Computed values

At the GGA-PBEsol level, In₄P₃As (P-4m2) shows a crystallographic density Dx of 4.992 g/cm3, an average nearest-neighbour interatomic distance of 2.561 Å, a lattice constant a of 4.197 Å, a lattice constant c of 11.84 Å and a ⟨d⟩ from the In site to its 4 NNs of 2.568 Å. At the r²SCAN level, Ga₂CuIr (P4/mmm) shows a crystallographic density Dx of 12.12 g/cm3, an average nearest-neighbour interatomic distance of 2.588 Å, a lattice constant a of 3.064 Å, a lattice constant c of 5.771 Å and a ⟨d⟩ from the Ga site to its 8 NNs of 2.603 Å.